We ran PBE on TiWC2 [P4/mmm] and found that its density is 10.37 g/cm³, its mean distance to the nearest neighbour is 2.160 Å, its lattice constant a is 3.079 Å, its lattice constant c is 4.321 Å and its mean distance from the W site to its 6 nearest neighbours is 2.172 Å.

When ordered Sn₀.₂₅Ge₀.₇₅Te [C2/m] is calculated with r2SCAN, the volume is 28 Å³ per atom.

We ran LDA on MoReS₄ [Pm] (-0.5% uniaxial strain along [100]) and found that its density of states within about 0.2 eV of the Fermi level is 0.509 states/eV per atom.

When NbWSe₄ [P6̄m2] is calculated with rVV10, the density of states within about 0.2 eV of the Fermi level is 0.489 states/eV per atom.

We ran r2SCAN on C15 ZrV2 [Fd-3m] and found that its density of states within about 0.2 eV of the Fermi level is 2.046 states/eV per atom.

When Hf₄Zr₆Cr₃Ge [P6₃/mmc] is calculated with PBE, the largest spin moment on one atom is 1.430 μB.

We ran AM05 on Ir and found that its density of states within about 0.2 eV of the Fermi level is 0.915 states/eV per atom and its mean Fermi velocity is 7.875 10⁵ m/s.

When ordered GaP₀.₈As₀.₂ [I4̄m2] is calculated with PBE, the formation energy is -0.4 eV per atom.

When cubic SrRuO₃ [Pm3̄m] (at 5 GPa) is calculated with PBE, the lattice constant a is 3.922 Å, the density is 6.513 g/cm³ and the mean distance to the nearest neighbour is 2.124 Å. Experimentally, SrRuO3 (orthorhombic perovskite, Pnma) at ambient pressure has a density of 6518 kg/m³, or 6.518 g/cm³.

When Pb₂CdI₆ [P3m1] is calculated with PBEsol+D3, the volume is 36 Å³ per atom.

When Al₃PAs₂ [I4̄m2] is calculated with GFN1-xTB (tight binding) (remark: without LO-TO splitting), the highest zone-center phonon frequency is 401 cm⁻¹.

We ran GFN1-xTB (tight binding) on ordered Sn₀.₁Ge₀.₂Si₀.₇ [R3m] and found that its lowest optical phonon at the zone centre (negative if imaginary) is 37.37 cm⁻¹.

We ran LDA on Cr₂SbTe [P6̄m2] and found that its density of states within about 0.2 eV of the Fermi level is 0.693 states/eV per atom, its mean Fermi velocity is 3.612 10⁵ m/s, its spin polarisation near the Fermi level is 25.68 % and its largest spin moment on one atom is 2.703 μB.

We ran PBEsol on α-Ti [P6₃/mmc] (+2.4% biaxial strain in the (0001) plane) and found that its lattice constant a is 2.966 Å, its lattice constant c is 4.493 Å, its density is 4.644 g/cm³, its mean distance to the nearest neighbour is 2.825 Å, its shortest distance from Ti to its first shell of neighbours is 2.825 Å and its longest distance from Ti to its first shell of neighbours is 2.966 Å. In experiments on unstrained Ti (α (hcp), P63/mmc), a = 2.95, c = 4.681 Å (XRD) and the density is 4.54 g/cm³ (293 K).

When Pb₂SnTiO₆ [R3m] (-2% biaxial strain in the (0001) plane) is calculated with PBE, the volume is 13 Å³ per atom.

When VHI [P63/mmc] (at 2 GPa) is calculated with PBE, the lattice constant a is 4.718 Å, the lattice constant c is 7.029 Å, the density is 4.384 g/cm³, the mean distance to the nearest neighbour is 2.079 Å, the shortest distance from V to its first shell of neighbours is 1.757 Å and the longest distance from V to its first shell of neighbours is 1.757 Å.